{"compound": "rhombohedral CsNaLiLaI6", "space_group": "R3, No. 146", "method": "LC-ωPBE", "remark": "doubtful: it includes the strain energy of another functional's geometry", "CsNa2LaI6–CsLi2LaI6 mixing energy (R3 endmembers as reference) [meV per atom]": -1.537}